Computed values

ωB97M-V//ωB97X-D3(BJ) gives gaseous Ru(allyl)Br(CO) (name: (allyl)bromo(carbonyl)ruthenium) a Ru 4d character of the orbital vacated on vertical ionization of 76 %, a Br 4p character of the orbital vacated on vertical ionization of 8 %, a C 2p character of the orbital vacated on vertical ionization of 7 %, a Ru 5s character of the orbital vacated on vertical ionization of 6 % and a r.m.s. radius of the orbital that loses an electron on vertical ionisation of 1.4 Å.
ωB97M-V//ωB97X-D3(BJ) predicts that gaseous Ru(CO)2(CNMe) (name: dicarbonyl(methyl isocyanide)ruthenium) has a Ru 4d character of the orbital vacated on vertical ionization of 80 %, a Ru 5s character of the orbital vacated on vertical ionization of 16 % and a r.m.s. radius of the orbital that loses an electron on vertical ionisation of 1.3 Å.